Simulation summary

At the ωB97M-V/SMD//B3LYP-D4 level, the aqueous cleavage of the In-As bond of In(OH)2(H2O)-AsH2 (a cluster model of InAs) by water (3 further explicit waters, in pure water, hydrolysis) (remark: this method missed its lab check; the metal has fewer neighbors than in many solids, so may react far more easily than its film; the metal may hold too few waters; ωB97M-V's barriers on metals are below measured ones) shows a Gibbs energy barrier at 25 °C (largest rise from the reactants or any minimum reached first) of 98.9 kJ/mol and a log10 of the Eyring rate per bond in s⁻¹ (25 °C, in pure water) of -4.5.
At the ωB97M-V without VV10//ωB97X-D3(BJ) level, gaseous WCl5 (name: tungsten pentachloride) (remark: not checked against measurements) shows a mean static electronic polarizability of 18.8 Å³.
At the r²SCAN+rVV10 level, the reaction O-Zr(C5H5)(NMe2)2* → O-ZrH(C5H5)(NMe2)* + MeN=CH2 (β-hydride elimination; following O-H* + ZrCp(NMe2)3 → O-Zr(C5H5)(NMe2)2* + HNMe2; the grafted Zr is bonded to one O of the surface) on OH-terminated α-cristobalite SiO$_{2}$(101), 4.9 single SiOH/nm² (1.63 nm² cell) shows a zero-point correction to the activation barrier of -0.14 eV and a zero-point correction to the reaction energy (to the separated products) of -0.21 eV.
According to LAK on r²SCAN geometries, a Ga atom (bonded to 5 O; to 4 O without the defect; 3.86 Å from the defect) at interstitial H (charge -1; as a hydroxyl; nearest metals Ga at 2.4 Å, In at 2.6 Å, Zn at 2.7 Å, In at 2.7 Å and In at 2.9 Å) in a-In–Ga–Zn–O with cation ratio In:Ga:Zn = 3:1:2 (remark: such values missed their lab check; a learned potential made the glass; metals trap two of the electrons, and in HSE06 such forms are almost never as stable as charge +1; includes a lasting rearrangement of the glass) has a quadrupole coupling C_Q of ⁷¹Ga of 10.3 MHz.
At the scalar-relativistic r²SCAN level, an isolated Co⁰–La⁰ atom pair (lowest electronic state found, classical scattering by the repulsive part of the potential, Co striking La at rest, by laboratory energy) (remark: not checked against measurements) shows a nuclear stopping cross section (at 142 eV) of 235 eV Å², a nuclear stopping cross section (at 427 eV) of 472 eV Å², a nuclear stopping cross section (at 1424 eV) of 910 eV Å² and a nuclear stopping cross section (at 4273 eV) of 1460 eV Å².
At the one-shot HSE06 on r²SCAN+rVV10 orbitals and geometries level, a freestanding (001)-oriented Hf$_{0.5}$Zr$_{0.5}$O$_{2}$ thin film 4 cation layers thick, cut from the ferroelectric orthorhombic Pca2_1 phase (polar axis c, Hf and Zr in alternate planes, with 2 H2O taken up on each face and 1 × (H⁺ taken off on the positive face and H⁺ added on the negative face) per 26 Å² cell) (remark: not checked against measurements; sensitive to the arrangement of H; the k-mesh can miss a band edge) shows an ionisation energy (polarization's positive face) of 6.78 eV, an ionisation energy (polarization's negative face) of 6.36 eV, an electron affinity (polarization's positive face) of 1.00 eV, an electron affinity (polarization's negative face) of 0.58 eV and a calculated band gap (counting any surface states) of 5.78 eV.
At the r²SCAN on r²SCAN+rVV10 geometries level, a C atom (in C7H13N2Zr; bonded to 3 H and N; one of 2 alike) of the adsorbed product of the step N-Zr(C5H5)(NMe2)2* + NH3 → N-Zr(C5H5)(NH2)(NMe2)* + HNMe2 (earlier: ZrCp(NMe2)3 binds at N-H and loses NMe2 as HNMe2) on (0001) face of beta-Si$_{3}$N$_{4}$ bearing 6.0 NH$_{2}$ and 6.0 NH species per square nanometre (coverage 0.67 per nm²) (remark: the product may have lower forms) shows a Bader charge of C (ground state) of 0.36 e, a Bader charge of C (with the core hole, counting its charge) of -0.76 e, an adsorbate's gain of Bader electrons with the core hole (which overstates the charge transfer) of 0.11 and a range of the initial-state C 1s shifts over the like atoms (highest less lowest) of 0.10 eV.
According to binary-encounter-Bethe (BEB) theory on Hartree-Fock orbitals with an ωB97M-V threshold, gaseous RuClBr2 (name: dibromochlororuthenium) (remark: not checked against measurements; Hartree-Fock's electronic state may differ from DFT's) has a peak total electron-impact ionization cross section of 14.6 Å² and an electron energy at the peak of the ionization cross section of 70 eV.
At the r²SCAN level, 1/2[1$\bar{1}$0](110) slip in silicon in #227 (remark: not checked against measurements) shows a unstable stacking fault energy (relaxed only along the normal) of 2122 mJ/m², a fraction of the slip at the energy's maximum (relaxed only along the normal) of 0.5 and a greatest restoring stress (relaxed only along the normal) of 19.45 GPa.
At the a collision-limit estimate on PBE0-D3(BJ) level, the gas-phase reaction Li(EtCp) → Li + EtCp (remark: not checked against measurements) shows a log10 of an upper bound on the high-pressure rate constant in s⁻¹ (200 °C) of -19.2, a log10 of an upper bound on the high-pressure rate constant in s⁻¹ (300 °C) of -12.8 and a log10 of an upper bound on the high-pressure rate constant in s⁻¹ (400 °C) of -8.4.
According to r²SCAN, H_i in a-In-Ga-Zn-O (In:Ga:Zn = 1:3:2) (charge -1, as a hydroxyl whose O is bonded to Zn at 2.04 Å, In at 2.16 Å, In at 2.29 Å, with the next O 1.43 Å from H) (remark: a learned potential made the glass; this method's wavenumbers just missed their lab check) has a harmonic O-H stretch wavenumber of 2215 cm-1, a O-H bond length of 1.045 Å and a Bader charge of H of 0.64 e.
According to LAK on r²SCAN geometries, a Zn atom (bonded to 4 O; 2.70 Å from the defect) at an O vacancy holding one H (charge +1; as H on metal; the missing O was bonded to 1 Ga and 3 Zn; nearest metals Ga at 1.7 Å, Zn at 2.1 Å, Zn at 2.4 Å, Zn at 2.8 Å and Zn at 3.3 Å) in a-In–Ga–Zn–O with cation ratio In:Ga:Zn = 1:3:6 (remark: such values missed their lab check; a learned potential made the glass) has a quadrupole coupling C_Q of ⁶⁷Zn of 18.8 MHz.
According to scalar-relativistic r²SCAN, an isolated C⁰–Ni⁰ atom pair (lowest electronic state found, spin-unrestricted) has a net number of unpaired spins (0.9 Å apart) of 2, a net number of unpaired spins (1 Å apart) of 2, a net number of unpaired spins (1.1 Å apart) of 2, a net number of unpaired spins (1.2 Å apart) of 0.00, a net number of unpaired spins (1.3 Å apart) of 0.00 and a net number of unpaired spins (1.4 Å apart) of 0.00.
According to BEEF-vdW on rev-vdW-DF2 geometries, an ordered monolayer of the alcohol C4H10O (R-OH → RO* + ½ H2, R = butyl) on clean W(110) (4.72 molecules per nm², 1 per cell) (remark: this kind of calculation missed its lab check; such changes were mostly too negative) has a change in work function on coating of -2.41 eV.
At the ωB97M-V//ωB97X-D3(BJ) level, the gas-phase dissociation TiCpCl3 → TiCl3 + Cp (remark: not checked against measurements) shows a bond dissociation energy at 0 K of 2.95 eV.
At the r²SCAN level, an O atom (bonded to 1 Ga and 2 Zn; 3.09 Å from the defect) at interstitial H (charge -1; as H on metal; nearest metals Zn at 1.6 Å, In at 1.9 Å, In at 3.0 Å, Zn at 3.3 Å and Zn at 3.3 Å) in a-In–Ga–Zn–O with cation ratio In:Ga:Zn = 2:2:1 (remark: such values missed their lab check; a learned potential made the glass; usually not the lowest form at this charge; includes a lasting rearrangement of the glass) shows a quadrupole coupling C_Q of ¹⁷O of 3.74 MHz and a field-gradient asymmetry η of 0.49.
At the CCSD(T)//ωB97X-D3(BJ) level, the gas-phase dissociation AlMe3(C2H4) → AlMe3 + C2H4 (remark: not checked against measurements) shows a bond dissociation energy at 0 K of 0.28 eV.
At the ωB97M-V/SMD//B3LYP-D4 level, the 2nd TS of Ti-O scission in TiO$_{2}$ wet etching (etchant HCl, water solvent, cluster model Ti(OH)$_{3}$-OTi(OH)$_{3}$) (3 further explicit waters, etchant at 1 mol/L, its parts already together, a path on which the metal first binds the new group; at this point: H transfer) shows a Ti-O Wiberg bond order (bond to the leaving group) of 0.49, an intrinsic atomic orbital charge on the central Ti of 1.46 e and an intrinsic atomic orbital charge on the leaving O of -0.78 e.
According to ωB97M-V/SMD//B3LYP-D4, the aqueous-phase reaction between HF and SiH$_{2}$(NH$_{2}$)(NHSiH$_{3}$) forming SiH$_{2}$F(NH$_{2}$) and SiH$_{3}$(NH$_{2}$) (undissociated molecules at 1 mol/L in pure water, no explicit solvent) (remark: checked against only a few measurements; the continuum hydrates HF too weakly) has a Gibbs energy of reaction at 25 °C of -79.4 kJ/mol and an electronic energy of reaction of -75.1 kJ/mol.
According to B2GP-PLYP-D3(BJ)//ωB97X-D3(BJ), gaseous HfH3(SH) (name: trihydrido(sulfanyl)hafnium) (remark: not checked against measurements) has a vertical ionization energy of 10.46 eV, an adiabatic ionization energy (the cation is rearranged) of 8.82 eV, a vertical electron affinity of 0.31 eV, an adiabatic electron affinity of 0.67 eV and an anion vertical detachment energy of 1.01 eV.
At the PBEsol on HSE06 geometries level, the nitrogen self-interstitial in aluminum nitride (charge 0, spin 1/2, about Cs symmetry, nucleus: Al with 4 N at 1.84 to 1.88 Å, 2.56 Å from the atom with the most spin, mean of 2 alike) shows a quadrupole coupling eQVzz/h of ²⁷Al of 8.46 MHz and a net spin on the atom (in its Voronoi cell) of 0.025 electrons.
At the transition-state theory on r²SCAN+rVV10 level, MoO2Cl2 adsorbed on a full inhibitor layer of acetic acid (bound by AcOH → C2H3O* + O* + ½ H2; 3.9 per nm²), less one molecule per cell, on clean Mo(110) (1.54 nm² cell) (remark: not checked against measurements; with estimated vibrations) shows a Arrhenius activation energy of molecular desorption (400 °C) of 2.55 eV, a log10 of the prefactor of molecular desorption in s⁻¹ (400 °C) of 18.2, a log10 of the rate constant of molecular desorption in s⁻¹ (250 °C) of -6.5, a log10 of the rate constant of molecular desorption in s⁻¹ (400 °C) of -1.0 and a log10 of the rate constant of molecular desorption in s⁻¹ (550 °C) of 2.5.
At the r²SCAN+rVV10 level, the removal of one surface atom as Cu(g) on initially bare Cu(111), after adsorbing 13.7 Cl per nm² (0.66 nm² cell) (remark: not checked against measurements; a rebuilt layer, which a real surface needn't reach; an upper bound) shows a removal energy (at the easiest site found, with any ligands taken from the surface) of 4.97 eV.
According to HSE06//r²SCAN+rVV10, the reaction O(surface) + Br2(g) → 2 Br(surface) + 1/2 O2(g) on MgO(100), starting from the clean surface, with 0.7 O per nm² each exchanged for 2 Br (1.41 nm² cell) (remark: not checked against measurements) has a mean reaction energy (from zero up to this coverage) of 0.69 eV.